Computed values

initially bare GaAs(110), after adsorbing 17.7 H per nm², 1.35 nm² cell / r²SCAN+rVV10 (remark: a rebuilt layer, which a real surface needn't reach; this method missed its lab check on level shifts) / E$_{VBM}$ − E$_{vac}$ for the upper half of the slab -4.83 eV / conduction band edge of the slab's upper half on the absolute (vacuum) scale -2.50 eV